Simulation summary

r2SCAN on HSE06 geometries run on monoclinic HfO2, Ca–W complex (CaHf–WHf), charge -2, spin 1, about C1 symmetry, nucleus: Ca with 7 O at 2.20 to 2.42 Å, part of the defect, 3.29 Å from the atom with the most spin (remark: the isotropic part lacks core polarization) finished: ⁴³Ca Fermi-contact hyperfine constant = -0.75 MHz, anisotropic ⁴³Ca hyperfine constant b (A∥ = a + 2b) = -0.15 MHz
HSE06 run on bixbyite Y2O3, Ca–H complex (Ca_Y–H_i), charge -1, spin 1/2, on the Y site with 6 O at a mean 2.28 Å, about C1 symmetry, nucleus: Ca with 6 O at 2.36 to 2.38 Å, part of the defect, 4.15 Å from the atom with the most spin (remark: this charge is never the stable one; the isotropic part lacks core polarization) finished: ⁴³Ca Fermi-contact hyperfine constant = -2.46 MHz, anisotropic ⁴³Ca hyperfine constant b (A∥ = a + 2b) = -0.51 MHz
PBEsol on HSE06 geometries run on 4H-SiC, Ca substituting for Si (CaSi), 4H polytype, charge 0, spin 1, on the quasi-cubic site of Si, about Cs symmetry, nucleus: Ca with 5 C at 2.23 to 2.89 Å, part of the defect, 2.24 Å from the atom with the most spin (remark: rough, as it's sensitive to the k-mesh; the isotropic part lacks core polarization) finished: ⁴³Ca Fermi-contact hyperfine constant = 0.58 MHz, anisotropic ⁴³Ca hyperfine constant b (A∥ = a + 2b) = 3.89 MHz
PBEsol on HSE06 geometries run on hexagonal GaN, Ca–Sc complex (CaGa–ScGa), charge +1, spin 1, about Cs symmetry, nucleus: Ca with 5 N at 2.20 to 2.92 Å, part of the defect, 2.25 Å from the atom with the most spin (remark: the isotropic part lacks core polarization) finished: ⁴³Ca Fermi-contact hyperfine constant = 3.12 MHz, anisotropic ⁴³Ca hyperfine constant b (A∥ = a + 2b) = -2.56 MHz
PBEsol on HSE06 geometries run on monoclinic Ga2O3, Ca–H complex (Ca_Ga–H_i), charge +1, spin 1/2, on the Ga site with 6 O at a mean 2.00 Å, about C1 symmetry, nucleus: Ca with 6 O at 2.14 to 2.31 Å, part of the defect, 2.31 Å from the atom with the most spin (remark: the isotropic part lacks core polarization) finished: ⁴³Ca Fermi-contact hyperfine constant = 2.19 MHz, anisotropic ⁴³Ca hyperfine constant b (A∥ = a + 2b) = -0.24 MHz
PBEsol on HSE06 geometries run on monoclinic ZrO2, Ca–Ti complex (CaZr–TiZr), charge -1, spin 1/2, about C1 symmetry, nucleus: Ca with 7 O at 2.20 to 2.56 Å, part of the defect, 4.54 Å from the atom with the most spin (remark: this charge is never the stable one; the isotropic part lacks core polarization) finished: ⁴³Ca Fermi-contact hyperfine constant = -3.25 MHz, anisotropic ⁴³Ca hyperfine constant b (A∥ = a + 2b) = -0.82 MHz
r2SCAN on HSE06 geometries run on 2H-AlN, Ca–Ti complex (CaAl–TiAl), charge -1, spin 1/2, about Cs symmetry, nucleus: Ca with 5 N at 2.18 to 2.93 Å, part of the defect, 3.11 Å from the atom with the most spin (remark: the isotropic part lacks core polarization) finished: ⁴³Ca Fermi-contact hyperfine constant = 0.58 MHz, anisotropic ⁴³Ca hyperfine constant b (A∥ = a + 2b) = -0.16 MHz